{"compound": "Nb5Au7", "space_group": "P3m1", "method": "DFT-r2SCAN", "E_compound − E_competing phases [meV/atom]": 46}
{"compound": "CrO", "space_group": "P4_2/mmc", "method": "r2SCAN+U", "E_compound − E_competing phases [meV/atom]": 79}
{"compound": "Li2ZrPd2As2", "space_group": "R-3m", "method": "DFT-r2SCAN", "E_compound − E_competing phases [meV/atom]": 21}
{"compound": "LiNdO2", "space_group": "Pmmn", "method": "DFT-r2SCAN", "E_compound − E_competing phases [meV/atom]": 31}
{"compound": "Ca4NiPt4Ag", "space_group": "Pmmm", "method": "DFT-r2SCAN", "E_compound − E_competing phases [meV/atom]": 22}
{"compound": "Ca2Ag3Zn14", "space_group": "R3m", "method": "DFT-r2SCAN", "E_compound − E_competing phases [meV/atom]": 6}
{"compound": "SrBiRuO6", "space_group": "P-31m", "method": "DFT-r2SCAN", "E_compound − E_competing phases [meV/atom]": 40, "cohesive energy [eV/atom]": 4.60}
{"compound": "InAlTe3", "space_group": "Cc", "method": "r2SCAN+rVV10", "E_compound − E_competing phases [meV/atom]": -3}
{"compound": "Na2FeCrS4", "space_group": "P2/m", "method": "DFT-r2SCAN", "E_compound − E_competing phases [meV/atom]": 44}
{"compound": "Fe(OH)Cl2·H2O", "space_group": "P1", "method": "r2SCAN+rVV10", "E_compound − E_competing phases [meV/atom]": 21}
{"compound": "Mg2NiO2(BO3)", "space_group": "Pbam", "method": "r2SCAN+U", "E_compound − E_competing phases [meV/atom]": -5}
{"compound": "FeZn3", "space_group": "Pm-3m", "method": "DFT-r2SCAN", "E_compound − E_competing phases [meV/atom]": 2, "DOS at EF [per eV per atom]": 0.35}
{"compound": "RbOH·3H2O", "space_group": "Amm2", "method": "r2SCAN+rVV10", "E_compound − E_competing phases [meV/atom]": 16}
{"compound": "VCoNi5", "space_group": "Cm", "method": "DFT-r2SCAN", "E_compound − E_competing phases [meV/atom]": 48, "cohesive energy [eV/atom]": 4.75, "DOS at EF [per eV per atom]": 0.83}
{"compound": "LuMgV2O6", "space_group": "P1", "method": "r2SCAN+U", "E_compound − E_competing phases [meV/atom]": 76}
{"compound": "KAu2SbP2", "space_group": "C2/c", "method": "r2SCAN+rVV10", "E_compound − E_competing phases [meV/atom]": 42}
{"compound": "LiMn2Zn2P3", "space_group": "P3m1", "method": "r2SCAN+rVV10", "E_compound − E_competing phases [meV/atom]": 58}
{"compound": "beta-tin Si", "method": "DFT-PBE", "E_compound − E_competing phases [meV/atom]": 288}
{"compound": "PdICl", "space_group": "Pc", "method": "r2SCAN+rVV10", "E_compound − E_competing phases [meV/atom]": 30}
{"compound": "K2Tl8Se5", "space_group": "C2", "method": "r2SCAN+rVV10", "E_compound − E_competing phases [meV/atom]": 22}
{"compound": "CsCr2F6", "space_group": "C2/m", "method": "r2SCAN+U", "E_compound − E_competing phases [meV/atom]": 0, "DOS at EF [per eV per atom]": 0.23}
{"compound": "CsReCl4", "space_group": "C2/c", "method": "r2SCAN+rVV10", "E_compound − E_competing phases [meV/atom]": 266}
{"compound": "Ni3MnCl8", "space_group": "P2/m", "method": "r2SCAN+U", "E_compound − E_competing phases [meV/atom]": 7}
{"compound": "LuHf2TaO8", "space_group": "P1", "method": "DFT-r2SCAN", "E_compound − E_competing phases [meV/atom]": 30}
{"compound": "CaC2", "space_group": "P3_121", "method": "DFT-r2SCAN", "E_compound − E_competing phases [meV/atom]": 103}
{"compound": "CsAlTi2O6", "space_group": "P-1", "method": "r2SCAN+rVV10", "E_compound − E_competing phases [meV/atom]": 13}
{"compound": "CoAsP2", "space_group": "Imm2", "method": "r2SCAN+rVV10", "E_compound − E_competing phases [meV/atom]": 29}
{"compound": "TaNSe", "space_group": "Pmmn", "method": "r2SCAN+rVV10", "E_compound − E_competing phases [meV/atom]": 71}
{"compound": "LiAgTe2F10", "space_group": "P-1", "method": "r2SCAN+D4", "E_compound − E_competing phases [meV/atom]": 12}
{"compound": "LiY2SbO6", "space_group": "P2_1/c", "method": "DFT-PBE", "E_compound − E_competing phases [meV/atom]": 29}
{"compound": "K3Ru4P5", "space_group": "C2/m", "method": "r2SCAN+rVV10", "E_compound − E_competing phases [meV/atom]": 33, "DOS at EF [per eV per atom]": 0.27}
{"compound": "HoLuS3", "space_group": "R3", "method": "r2SCAN+rVV10", "E_compound − E_competing phases [meV/atom]": 30}